First-principles data

With PBE+D3, we obtain for lithium metagermanate (Cmc2₁) an elastic stiffness coefficient c33 of 135 GPa, an elastic stiffness coefficient c44 of 51.5 GPa and an elastic stiffness coefficient c66 of 36.4 GPa.

Calculations on zirconium tin carbide MAX phase with HSE06+D3 yield an elastic stiffness coefficient c33 of 273 GPa, an elastic stiffness coefficient c44 of 116 GPa and an elastic stiffness coefficient c66 of 101 GPa.

Calculations on cubic barium fluoride with revPBE+D3 yield an elastic stiffness coefficient c33 of 83.8 GPa, an elastic stiffness coefficient c44 of 21.9 GPa and an elastic stiffness coefficient c66 of 21.9 GPa. In experiments on it, the C44 is 25.7 GPa (C1, single crystal, 300 K).

With HSE06+D3, we obtain for NiAs-type nickel(II) sulfide (remark: D3 may have made this false) an elastic stiffness coefficient c33 of 208 GPa, an elastic stiffness coefficient c44 of 54.2 GPa and an elastic stiffness coefficient c66 of 59.7 GPa.

Calculations on hcp Ru (P63/mmc) with DFT-LDA yield an elastic stiffness coefficient c33 of 744 GPa, an elastic stiffness coefficient c44 of 214 GPa and an elastic stiffness coefficient c66 of 221 GPa. In experiments on it, the C33 is 640.5 GPa (hexagonal, single crystal, 293 K, ultrasonic), the C44 is 180.6 GPa (hcp) and the C66 is 187.4 GPa (hexagonal, single crystal, 298 K).

Calculations on terbium iron garnet (Tb₃Fe₅O₁₂) with r2SCAN meta-GGA yield an elastic stiffness coefficient c33 of 272 GPa, an elastic stiffness coefficient c44 of 75.0 GPa and an elastic stiffness coefficient c66 of 75.0 GPa.

With BEEF-vdW, we obtain for CsCl-type CsBr (Pm-3m) an elastic stiffness coefficient c33 of 25.2 GPa, an elastic stiffness coefficient c44 of 4.2 GPa and an elastic stiffness coefficient c66 of 4.2 GPa. In experiments on it, the C44 is 7.47 GPa (single crystal, 300 K).

With r2SCAN meta-GGA, we obtain for AlB2-type magnesium diboride an elastic stiffness coefficient c33 of 282 GPa, an elastic stiffness coefficient c44 of 75.3 GPa and an elastic stiffness coefficient c66 of 197 GPa.

With optB86b-vdW, we obtain for gadolinium aluminate perovskite an elastic stiffness coefficient c33 of 370 GPa, an elastic stiffness coefficient c44 of 136 GPa and an elastic stiffness coefficient c66 of 150 GPa.

With GGA-PBEsol, we obtain for skutterudite CeRu₄Sb₁₂ an elastic stiffness coefficient c33 of 219 GPa, an elastic stiffness coefficient c44 of 48.9 GPa and an elastic stiffness coefficient c66 of 48.9 GPa.

Calculations on beta-potassium sulfate with RPBE yield an elastic stiffness coefficient c33 of 23.1 GPa, an elastic stiffness coefficient c44 of 6.4 GPa and an elastic stiffness coefficient c66 of 13.5 GPa.

With B3LYP, we obtain for potassium magnesium carbonate (R-3m) an elastic stiffness coefficient c33 of 53.7 GPa, an elastic stiffness coefficient c44 of 14.3 GPa and an elastic stiffness coefficient c66 of 52.2 GPa.